Simulation summary

compound	system	theory	remark	net number of Ni atoms deposited per unit area per cycle at 200 °C [atoms/nm²]	net number of Ni atoms deposited per unit area per cycle at 300 °C [atoms/nm²]	net number of Ni atoms deposited per unit area per cycle at 400 °C [atoms/nm²]
thermal ALD of nickel on Ni(111) from nickelocene, then HI, then H2	doses: 10 Pa for 2 s then 100 Pa for 10 s then 100 Pa for 10 s, with 5 s purges	a mean-field microkinetic model on RPBE//rev-vdW-DF2 (worse than guessing on published processes)	this model missed its lab check; the model has no sink for the precursor's carbon, so any that stays limits growth; etching; that may be false, as this functional puts deposition too far uphill	-2.1	-350	-2100